| formula | symmetry | functional | result |
|---|---|---|---|
| Na3BaSr2Sb3 | Amm2 | r2SCAN+rVV10 | average self-force constant of Na 35 N/m; average self-force constant of Ba 57 N/m; average self-force constant of Sr 51 N/m; average self-force constant of Sb 64 N/m |
| VMo3Se8 | P-6m2 | r2SCAN+rVV10 | average self-force constant of V 219 N/m; average self-force constant of Mo 346 N/m; average self-force constant of Se 177 N/m |
| tetragonal yttrium copper silicide (YCu₂Si₂) | I4/mmm | r2SCAN | average self-force constant of Y 122 N/m; average self-force constant of Cu 105 N/m; average self-force constant of Si 177 N/m |
| Sr2Mg2Sb3 | C2/m | r2SCAN+rVV10 | average self-force constant of Sr 58 N/m; average self-force constant of Mg 71 N/m; average self-force constant of Sb 90 N/m |
| tetragonal silver manganese aluminum selenide (Ag₂MnAlSe₄) | I4̄ | r2SCAN+rVV10 | average self-force constant of Ag 58 N/m; average self-force constant of Mn 120 N/m; average self-force constant of Al 155 N/m; average self-force constant of Se 120 N/m |
| SrRuSbO6 | P312 | r2SCAN | average self-force constant of Sr 94 N/m; average self-force constant of Ru 599 N/m; average self-force constant of Sb 548 N/m; average self-force constant of O 221 N/m |
| rhombohedral scandium rhodium fluoride (ScRhF₆) | R3̄ | r2SCAN | average self-force constant of Sc 289 N/m; average self-force constant of Rh 596 N/m; average self-force constant of F 146 N/m |
| orthorhombic sodium beryllium selenide (Na₂BeSe₂) | Ibam | r2SCAN | average self-force constant of Na 31 N/m; average self-force constant of Be 100 N/m; average self-force constant of Se 95 N/m |
| tetragonal VSbO₄ | I4₁md | r2SCAN | average self-force constant of V 316 N/m; average self-force constant of Sb 527 N/m; average self-force constant of O 237 N/m |
| monoclinic La₂Si₂O₇ | P2₁/c | r2SCAN | average self-force constant of La 202 N/m; average self-force constant of Si 703 N/m; average self-force constant of O 271 N/m |
| monoclinic silver copper iron fluoride (AgCuFeF₆) | C2/c | r2SCAN+U | average self-force constant of Ag 56 N/m; average self-force constant of Cu 225 N/m; average self-force constant of Fe 321 N/m; average self-force constant of F 111 N/m |
| calcium-ferrite-type CaGa₂O₄ | Pnma | r2SCAN | average self-force constant of Ca 169 N/m; average self-force constant of Ga 263 N/m; average self-force constant of O 207 N/m |
| orthorhombic magnesium zinc sulfide (MgZnS₂) | Pmn2₁ | r2SCAN | average self-force constant of Mg 119 N/m; average self-force constant of Zn 103 N/m; average self-force constant of S 140 N/m |
| monoclinic C₄H₂KN₃O | P2₁/c | r2SCAN+rVV10 | average self-force constant of K 42 N/m; average self-force constant of C 824 N/m; average self-force constant of O 414 N/m; average self-force constant of N 690 N/m; average self-force constant of H 265 N/m |
| monoclinic lithium lanthanum tantalum oxide (LiLa₂TaO₆) | P2₁/c | r2SCAN | average self-force constant of Li 40 N/m; average self-force constant of La 185 N/m; average self-force constant of Ta 507 N/m; average self-force constant of O 175 N/m |
| rhombohedral scandium tin sulfide (Sc₃SnS₆) | R3̄ | r2SCAN | average self-force constant of Sc 125 N/m; average self-force constant of Sn 140 N/m; average self-force constant of S 111 N/m |
| trigonal Rb₂W₃O₉(TeO₃) | P31c | r2SCAN | average self-force constant of Rb 21 N/m; average self-force constant of W 734 N/m; average self-force constant of Te 484 N/m; average self-force constant of O 255 N/m |
| Sr2Mn(BO3)2 | C2/m | r2SCAN+U | average self-force constant of Sr 114 N/m; average self-force constant of Mn 144 N/m; average self-force constant of B 608 N/m; average self-force constant of O 290 N/m |
| triclinic ZnAl₂TeSe₃ | P1 | r2SCAN+rVV10 | average self-force constant of Zn 92 N/m; average self-force constant of Al 165 N/m; average self-force constant of Te 132 N/m; average self-force constant of Se 133 N/m |
| orthorhombic Ba₂Y₂CuPtO₈ | Pnma | r2SCAN | average self-force constant of Ba 94 N/m; average self-force constant of Y 241 N/m; average self-force constant of Cu 178 N/m; average self-force constant of Pt 611 N/m; average self-force constant of O 160 N/m |
| cubic perovskite KUO₃ | - | r2SCAN+U | average self-force constant of K 35 N/m; average self-force constant of U 469 N/m; average self-force constant of O 125 N/m |
| triclinic Tb₂Cu(SO₄)₂(TeO₃)₂ | P1̄ | r2SCAN | average self-force constant of Tb 210 N/m; average self-force constant of Cu 206 N/m; average self-force constant of Te 462 N/m; average self-force constant of S 1230 N/m; average self-force constant of O 301 N/m |
| trigonal barium iron tungsten oxide (Ba₃Fe₂WO₉) | P3̄m1 | r2SCAN+U | average self-force constant of Ba 123 N/m; average self-force constant of Fe 212 N/m; average self-force constant of W 587 N/m; average self-force constant of O 174 N/m |
| NiAs-type IrSn | P63/mmc | r2SCAN | average self-force constant of Ir 167 N/m; average self-force constant of Sn 158 N/m |
| orthorhombic vanadium iron silicide (V₄Fe₂Si₅) | Ibam | r2SCAN | average self-force constant of V 198 N/m; average self-force constant of Fe 198 N/m; average self-force constant of Si 205 N/m |
| monoclinic MnAl₂Se₂S₂ | C2 | r2SCAN | average self-force constant of Mn 103 N/m; average self-force constant of Al 189 N/m; average self-force constant of Se 137 N/m; average self-force constant of S 147 N/m |
| inverse spinel NiGa₂O₄ | Imma | r2SCAN+U | average self-force constant of Ni 254 N/m; average self-force constant of Ga 301 N/m; average self-force constant of O 239 N/m |
| tetragonal magnesium indium gallium selenide (MgInGaSe₄) | I4̄ | r2SCAN+rVV10 | average self-force constant of Mg 97 N/m; average self-force constant of In 146 N/m; average self-force constant of Ga 159 N/m; average self-force constant of Se 123 N/m |
| TlAuH2Cl8 | P-1 | r2SCAN+rVV10 | average self-force constant of Tl 168 N/m; average self-force constant of Au 302 N/m; average self-force constant of H 106 N/m; average self-force constant of Cl 103 N/m |
| cubic perovskite BaNbO3 | Pm-3m | r2SCAN | average self-force constant of Ba 99 N/m; average self-force constant of Nb 373 N/m; average self-force constant of O 164 N/m |
| Mn2PS6 | P-31m | r2SCAN+rVV10 | average self-force constant of Mn 231 N/m; average self-force constant of P 183 N/m; average self-force constant of S 150 N/m |
| rhombohedral CaSiF₆ | R3̄ | r2SCAN | average self-force constant of Ca 151 N/m; average self-force constant of Si 637 N/m; average self-force constant of F 183 N/m |